DFT-r2SCAN predicts that Mg2ZrPd9 (P4/mmm) has a formation enthalpy of -0.6 eV/atom.
DFT-r2SCAN predicts that NiPdGe2 (Pmc21) has an ε_1 at 633 nm of 1.5 and an imaginary permittivity ε″ at 633 nm of 24.
DFT-r2SCAN predicts that Y2VRu5Si2 (P4/mbm) has an average interband dielectric loss factor ε″ over the 800–2500 nm band of 22.
DFT-r2SCAN predicts that Pb3Ga3Ge2SbO14 (P321) has a pressure coefficient of the band gap dE_g/dP of -1.8 meV/GPa, a calculated slope of E_g versus the natural logarithm of volume of 0.19 eV and a hydrostatic bulk modulus of 107 GPa.
r2SCAN+rVV10 gives Sn6SbSe3S2 (C2/m) an interband ε_2 at 3 eV of 18 and an interband ε_2 at 5 eV of 4.8.
DFT-HSE06 gives PbCu2(SeO3)3 (P-1) a calculated energy band gap of 3.4 eV.
DFT-r2SCAN predicts that CoPt4 (I4/m) has an absorption cross section per unit volume of a small sphere in water from 400 to 700 nm of 11 μm²/μm³ and an absorption cross section per unit volume of a small sphere in water from 700 to 1350 nm of 2.8 μm²/μm³.
DFT-r2SCAN predicts that AuScAs2O7 (C2) has a V_zz(Sc) of -1.85 ×10²¹ V/m², an EFG asymmetry parameter η at the Sc site of 0.23, a Sc quadrupolar coupling magnitude of 9.84 MHz, a Sc NQR frequency ν_NQR (highest line) of 2.10 MHz, a V_zz(As) of 12.3 ×10²¹ V/m² and an EFG asymmetry parameter η at the As site of 0.82.
DFT-r2SCAN gives ordered Ga1.75Al0.25O3 (P-1) an elastic stiffness C45 of -19.6 GPa, an elastic stiffness C46 of 1.5 GPa and an elastic stiffness C56 of 12.9 GPa.
r2SCAN+SOC predicts that Hf2ZrCo3 (Cmmm) has a MAE per unit volume of 0.21 MJ/m³, a magneto-crystalline anisotropy energy E_MCA of 0.042 meV per magnetic atom and a magnetization due to electron spin of 0.34 T.
r2SCAN+rVV10 shifted to the HSE06 gap gives C13H4F5N (P-1) a 589 nm refractive index along an indicatrix axis inclined at 37° to b of 1.50, an index of refraction at 33° to the a-axis for a wavelength of 589 nm of 2.13 and a principal index of refraction at λ = 589 nm with vibration direction 18° from c of 2.56.
DFT-r2SCAN predicts that AgIn3 (Pm-3m) has a Bader volume averaged over Ag sites of 22.8 Å3 and a Bader volume averaged over In sites of 26.1 Å3.
DFT-r2SCAN gives CmO2 (Fm-3m) a formation energy E_f calculated with spin–orbit coupling (SOC) of -3.079 eV/atom and a DOS at the Fermi level (SOC included) of 0.60 per eV per atom.
r2SCAN+U predicts that MgMnSnO4 (Imma) has a hole effective mass along a of 1.6 m_e and a hole effective mass along the b axis of 2.4 m_e.
DFT-r2SCAN predicts that wurtzite aluminium phosphide has an ab-plane hole mass of 0.85 m_e and a hole effective mass along the c axis of 1.3 m_e.
r2SCAN+U+rVV10 gives FeReBr7 (Pc) a magnetic moment of 0.2 μB/atom.
DFT-r2SCAN gives BiAlO4 (Cmmm) a NN Al–O separation of 1.89 angstrom and a NN Bi–O separation of 2.06 angstrom.
DFT-r2SCAN gives Sc2FeCu (P4/mmm) a spontaneous magnetization of 0.22 T and a spin polarization at E_F of -38 %.
DFT-r2SCAN predicts that ErRh2Si2 (I4/mmm) has an Er 5d projected DOS at the Fermi level (states/eV per Er atom) of 0.65, a Rh 4d projected DOS at the Fermi level (states/eV per Rh atom) of 0.39 and a Si 3p projected DOS at the Fermi level (states/eV per Si atom) of 0.24.
r2SCAN+rVV10 predicts that C5H4CoNO3P (P2_1/c) has an effective density of states for holes at T = 300 K of 7.9e+20 cm^-3, an energy offset ΔE to the next same-spin valence band of 0.00 eV and a splitting between the highest spin-up and highest spin-down valence states of 0.07 eV.
DFT-r2SCAN predicts that ZrNiAl2 (Pnma) has a ħω_p of 2.49 eV, a r.m.s. Fermi speed of 3.61 ×10⁵ m/s, an electrical resistivity times electron MFP of 30.8 ×10⁻¹⁶ Ω m², a min. plasma freq. of 2.07 eV, a largest intraband plasma frequency of 2.81 eV and a ρλ product along the best axis of 25.0 ×10⁻¹⁶ Ω m².
DFT-r2SCAN predicts that ordered In0.25Ga0.75 (Fm-3m) has a number of electrons in occupied 4p states per Ga atom of 1.7 and a centroid of the occupied Ga 4p PDOS (E_F = 0) of -4.04 eV.
DFT-r2SCAN predicts that Y5Al2Te (I4/mcm) has a ρ × λ (worst axis) of 32.5 ×10⁻¹⁶ Ω m² and a spin polarization of the current of 38 %.
r2SCAN+rVV10 gives LaYSe2 (R3m) a mean Bader charge on lanthanum atoms of 1.27 e, a mean Bader charge on yttrium atoms of 1.76 e and a mean Bader charge on selenium atoms of -1.52 e.